## reaction Ir(C2H4)2(Cp)* → Ir(C2H4)2* + (Cp)* on Ir(211) precovered with 7.7 NH per nm², 1.82 nm² cell
RPBE//rev-vdW-DF2 results
remark: an adsorbate's ring lies on the surface, and has nearly left its metal; the reactant is unbound in this method, so this means little
Ea from the adsorbed reactant: 0.20 eV

## C–O bond scission in CO* to give C* and O* on Ru(0001) at a precoverage of 11.8 F/nm², 1.02 nm² cell
RPBE//rev-vdW-DF2 results
remark: the barrier may be far too high, as the path may not begin at the reactant's lowest pose
Ea from the adsorbed reactant: 4.07 eV
activation barrier for the back reaction starting from separately adsorbed products: 1.67 eV
ETS relative to the gas-phase reactant: 3.19 eV
ΔETS relative to the clean surface (gas-phase reference for both): 2.42 eV

## the reaction Rh(EtCp)(chd)* → Rh(cyclo[C(CHCH3)CHCHCHCH])(chd)* + H* on Rh(100), chd: 1,3-cyclohexadiene
optB88-vdW//rev-vdW-DF2 results
remark: the same calculation in rev-vdW-DF2 missed its lab check
Ea from the adsorbed reactant: 0.35 eV
ETS relative to the gas-phase reactant: -1.51 eV

## reaction MoO2(acac)2* → MoO(acac)2* + O* on Mo(110) precovered with 9.1 CO per nm², 1.75 nm² cell, acac: acetylacetonate
r2SCAN+rVV10//rev-vdW-DF2 results
remark: the same calculation in rev-vdW-DF2 missed its lab check on clean surfaces' barriers; the barrier may be too high, as the path starts above the reactants' lowest state
Ea from the adsorbed reactant: 0.71 eV
ETS relative to the gas-phase reactant: -3.68 eV